Computed values

PET-OMat-S (machine-learned potential) run on tiemannite (HgSe), -2% biaxial strain in the (110) plane finished: E_strain = 5.359 meV/atom, direction-averaged in-plane stress σ_ip (positive for tension) = -1.441 GPa
HSE12 run on YAu2In2 [No. 139] finished: electronic DOS in a window of about ±0.2 eV centered on the Fermi energy = 0.377 states/eV per atom
HSE06 run on HfZrSi [No. 129], on the lattice of HfTiSi finished: theoretical bandgap = 0.00 eV
PET-MAD-S 1.6 (machine-learned potential) run on LiMgPtAs [No. 216] finished: Voigt–Reuss–Hill shear modulus = 23.33 GPa, isotropic Young's modulus in the Voigt–Reuss–Hill (VRH) scheme = 63.92 GPa, elastic stiffness constant C11 = 86.55 GPa, elastic stiffness constant C12 = 79.32 GPa, elastic stiffness constant C44 = 61.53 GPa, ν_H = 0.370
HSE06+D3(BJ) run on SrGa2H6 [No. 160] finished: wavenumber of the lowest-lying optical phonon at the Brillouin zone centre (negative if imaginary) = -463.5 1/cm
r2SCAN run on CsTlCu2Br4 [No. 23] finished: theoretical bandgap = 2.82 eV
r2SCAN+SOC run on Sc4Se3STe2 [No. 5] finished: E_form = -1.82 eV per atom
PBEsol run on YPtAl [No. 189] (remark: doubtful: the average over energy may be far from the value at the Fermi level itself, and can even change the other way) finished: electronic DOS in a window of about ±0.2 eV centered on the Fermi energy = 0.638 states/eV per atom